Computed values

optB88-vdW//rev-vdW-DF2 predicts that RuF5* → RuF4* + F* on Ru(0001) precovered with 9.8 O/nm² (in-plane cell area 1.02 nm²) (remark: the same calculation in rev-vdW-DF2 missed its lab check on clean surfaces' barriers; it binds differently on the clean surface) has a change in transition-state energy from the clean surface, with both energies relative to the gas of 2.94 eV.

PBEsol ΔSCF on r²SCAN+rVV10 geometries gives an O atom (bonded to C, and to Si of the surface) of intact adsorbed HCOOH on clean p(2×2)-reconstructed Si0.5Ge0.5(100) surface with asymmetric dimers (surface coverage 0.82 nm⁻²) (remark: one random arrangement of the alloy; less sure, as electrons probably drifted into a level that the hole pulls down) an O 1s core ionization energy (relative to the vacuum level of the surface with no adsorbate, calibrated using one experimental peak) of 538.63 eV.

RPBE-D3(0) on r²SCAN+rVV10 geometries predicts that one Ar atom on free-standing monolayer h-BN with a 16-atom hole (four rings, fused as in pyrene) whose 10 rim atoms each carry one H (the relaxed defect's two sides differ, and one is called the upper) (remark: r2SCAN+rVV10 missed its lab check on the few such cases measured) has an adsorption energy (in its physisorption well on the way in from above, negative if bound) of -0.125 eV.

PBEsol ΔSCF on HSE06 geometries predicts that an Al atom (bonded to 4 O at 1.76 to 1.81 Å; 2.6 Å from the defect's centre; 3.3 Å into the amorphous Al2O3 from the interface) at an O vacancy (charge +2; 5.2 Å into the amorphous Al2O3 from the interface) in a stack of non-crystalline Al2O3 layer over a non-crystalline SiO2 underlayer (remark: atoms' shifts narrowly missed their lab check; one small model of the interface; includes a wider rearrangement of the stack; the frozen core made Al's shifts 12% off in test molecules) has an Al 2p core-level shift relative to the same atom in the defect-free structure of 0.48 eV, an Al 2p chemical shift due to initial-state effects, relative to the same atom in the defect-free system of 0.40 eV and a final-state contribution to the Al 2p core-level shift relative to the same atom without the defect of 0.08 eV.

optB88-vdW//rev-vdW-DF2 gives CH3CHCHC adsorbed on the Al-terminated Ni2Al3(10-11) surface (remark: the same calculation in rev-vdW-DF2 missed its lab check) a ΔEf [CH4(g)/H2(g) reference] of 3.13 eV.

r²SCAN on r²SCAN+rVV10 geometries predicts that an m-Hf0.5Zr0.5O2 (-111) slab in vacuum (P21/c, 6 cation layers) (Hf and Zr in alternate planes, with 2 H2O taken up on each face, doped with 1 Sr for Hf and 1 O vacancy per 44 Å² cell, dopants in the middle layers) (remark: not checked against measurements) has a dissolution energy of rocksalt SrO with displaced host cations forming monoclinic HfO2 of 1.604 eV per Sr.

r²SCAN on HSE06 geometries gives Zr on Al's site next to a vacancy of Al in wurtzite AlN (space group P63mc) (charge -1, spin 1/2, about C1 symmetry, nucleus: Zr with 5 N at 1.93 to 2.52 Å, part of the defect, 4.27 Å from the atom with the most spin) (remark: the isotropic part lacks core polarization; in a test radical the isotropic part was over 25% off the all-electron value) a ⁹¹Zr anisotropic hyperfine coupling constant b (A∥ = a + 2b) of -0.15 MHz.

PBE0-D3(BJ)//ωB97X-D3(BJ) gives the gas-phase dissociative ionization e⁻ + Mg(NH2)(NHtBu) → Mg(NH2) + NHtBu⁺ (rearranged) + 2 e⁻ (remark: not checked against measurements) an Eth (thermochemical, 0 K) of 8.06 eV.

DFT-r2SCAN predicts that an O atom (bonded to 4 In; 3.16 Å from the defect) at an O vacancy with one H 3.7 Å away (charge -1; as H on metal; the missing O was bonded to 1 In and 2 Zn; the metals nearest to the vacant site are Zn at 1.7 Å, In at 1.8 Å, Zn at 1.8 Å, Zn at 3.0 Å and In at 3.4 Å) in amorphous indium-zinc oxide (2:1 In:Zn) (remark: such values missed their lab check; a learned potential made the glass; it may ionize in a larger cell; metals trap two of the electrons, and in HSE06 such forms are almost never as stable as charge +1) has a C_Q (e²qQ/h) of ¹⁷O of 2.30 MHz and an electric field gradient asymmetry parameter of 0.21.

detailed balance with unit sticking on r²SCAN+rVV10//rev-vdW-DF2 predicts that SiF2 adsorbed on Ir(100) (remark: the same calculation in rev-vdW-DF2 missed its lab check on binding energies) has a log10(k_des/s⁻¹) at 200 °C of -24.7, a log10(k_des/s⁻¹) at 300 °C of -17.5 and a log10(k_des/s⁻¹) at 400 °C of -12.5.

r²SCAN on HSE06 geometries gives the complex formed by Ga on the Si site and an interstitial Cu atom (Ga_Si–Cu_i) in alpha-quartz silicon(IV) oxide (space group P3221, #154) (defect charge +1, electron spin 1/2, point symmetry ~C1) a net spin magnetization summed over all Cu sites of 0.69 electrons, a net spin magnetization summed over all Ga sites of 0.00 electrons, a net spin magnetization summed over all O sites of 0.31 electrons and a net spin magnetization summed over all Si sites of 0.01 electrons.

DFT-r2SCAN gives a free-standing (010) slab, 1.16 nm thick, of orthorhombic Cu3Al (space group Pmmn, #59) (a shorter than b, 9 atomic layers, Al/Cu-terminated on both faces) a relaxed interlayer spacing d_1,2 (layers numbered from the top) of 1.153 Å, a relaxed interlayer spacing d_2,3 (layers numbered from the top) of 1.360 Å and a relaxed interlayer spacing d_3,4 (layers numbered from the top) of 1.260 Å.

r²SCAN+rVV10 predicts that the reaction SbH3(g) → SbH2* + H* (dissociative adsorption) at two top atoms that face each other across a trough (bare Si and bare Si) on H-covered Si(110) surface, apart from the reacting sites (A = 1.25 nm² per surface cell) has a ZPE(product) − ZPE(separated reactants) of 0.09 eV.

LAK on r²SCAN geometries predicts that an O atom (bonded to 2 In and 1 Ga at 1.95 to 2.13 Å) in amorphous In-Ga oxide (In:Ga = 2:1) (defect-free, quenched sample 6) (remark: such values missed their lab check; a learned potential made the glass) has a C_Q (e²qQ/h) of ¹⁷O of 5.42 MHz.

PBE0-D3(BJ) on r²SCAN+rVV10 geometries predicts that the reaction Na-O + H2 → Na-H + H-O of one molecule with one Na-O bond in amorphous Na2Si2O5 (at one 2.41 Å bond picked for a low transition state, with the attacked Na bonded to 4 O, and the leaving O to 1 Si and 4 Na at angles of 76°, 89°, 112° and 137° to the bond) (remark: barely checked against measurements; a learned potential made the glass; other bonds change too; probably about 0.2 eV too low, to judge by coupled cluster on molecules; the search is unsure in glasses with a metal; includes the molecule's move from another atom, where it may react more easily) has an activation energy Ea from the lowest-energy pre-reaction state at the bond of 1.24 eV.

one-shot HSE06 on r²SCAN+rVV10 orbitals and geometries predicts that a freestanding (100)-oriented nonpolar Pbcn ZrO2 thin film with a thickness of 6 cation layers (hkl in the 5.0 × 5.6 × 5.2 Å cell setting, O → 2 F substitution at a coverage of 1 per 29 Å² on each surface) (remark: not checked against measurements; the Pbcn crystal isn't quite a minimum; the k-mesh can miss a band edge) has an average ionization potential of the two surfaces of 9.52 eV, an electron affinity averaged over both surfaces of 3.71 eV and a calculated bandgap energy (counting any surface states) of 5.81 eV.

optB88-vdW//rev-vdW-DF2 gives CH2CHCH2* + O* -> CH2CHCH* + OH* on Pt (111) (remark: the same calculation in rev-vdW-DF2 missed its lab check) a reaction barrier referenced to the separately adsorbed reactants of 1.51 eV.

HSE06+D3(BJ)//r²SCAN+rVV10 gives Sb/1T-HfS2 monolayer (single adatom) (unreacted with the surface) (remark: the same calculation in r2SCAN+rVV10 missed its lab check) an adsorption energy relative to the isolated gas-phase atom (positive = exothermic) of 0.74 eV.

G0W0@ωB97X-D3(BJ)//ωB97X-D3(BJ) gives gaseous [Al(NMe2)3]2 (name: tris(dimethylamido)aluminium dimer) (remark: not checked against measurements) a binding energy of occupied level 8, counted from the highest, with levels of like energy grouped of 12.6 eV, a binding energy of occupied level 9, counted from the highest, with levels of like energy grouped of 12.9 eV, a binding energy of occupied level 10, counted from the highest, with levels of like energy grouped of 13.3 eV, a binding energy of occupied level 11, counted from the highest, with levels of like energy grouped of 13.4 eV, a binding energy of occupied level 12, counted from the highest, with levels of like energy grouped of 14.0 eV and a binding energy of occupied level 13, counted from the highest, with levels of like energy grouped of 14.5 eV.

r²SCAN molecular dynamics predicts that one impact of a neutral 15 eV Ar atom on chlorinated HfO2(-111) (monoclinic) with 2.3 terminal Cl and 6.9 bridging Cl per square nanometre (incident along the normal, aimed at a point 0.1 Å from the highest Hf atom, on a line that passes 0.10 Å from Hf at the top and 1.27 Å from O 1.5 Å below the top, slab at 0 K) (remark: one trajectory, not a mean) has a largest kinetic energy acquired by a recoiling Cl atom of the target of 1.57 eV.

harmonic transition-state theory on optB88-vdW//rev-vdW-DF2 predicts that the reaction Rh(C2H4)2(Cp)* → Rh(C2H4)2* + (Cp)* on Rh(100) (remark: the same calculation in rev-vdW-DF2 missed its lab check on barriers; an adsorbate's ring lies on the surface, and has nearly left its metal; the barrier may be too low, as DFT didn't follow the whole path) has a log10 k_fwd (s⁻¹) at 200 °C of 11.4, a log10 k_fwd (s⁻¹) at 300 °C of 11.6 and a log10 k_fwd (s⁻¹) at 400 °C of 11.8.

r²SCAN ΔSCF predicts that a metal with a share of the trapped electrons at interstitial H (charge -1; with two electrons trapped on metals) in low-density non-crystalline InGaZnO4 (mass density 4.75 g/cm³) (remark: not checked against measurements; a learned potential made the glass; some sites may ionize in a larger cell; some sites include a lasting rearrangement of the glass; most sites are probably less stable than at charge +1) has a 1-sigma scatter of the In 3d core-electron binding energy shift (ΔCEBE) across 33 sites where the atom concerned is indium of 0.33 eV.

LDA on r²SCAN+rVV10 geometries gives a free-standing (100) film of 6 cation layers cut from polar orthorhombic (Pca21) ZrO2 (polar axis c, 1×2 cell, bare, doped with 1 Ca for Zr and 1 O vacancy per 51 Å² cell, dopants in the middle layers) (remark: not checked against measurements; the doped film is only metastable; includes a rearrangement of a face) a ΔE_sol per Ca, B1 CaO → m-ZrO2 of 0.906 eV per Ca and a magnitude of the doping-induced change in the vacuum-level step of 0.35 eV.

DFT-HSE06 predicts that an O vacancy with added H near the interface of amorphous HfO2 on amorphous Al2O3 (1.9 Å into the amorphous Al2O3 from interface 1) (remark: one site in one model; a metastable level; the passivant doesn't stay bonded at the defect; this method missed its lab check) has a +3/+2 CTL referenced to the VBM of amorphous HfO2 of 4.66 eV and a +2/+1 CTL referenced to the VBM of amorphous HfO2 of 1.26 eV.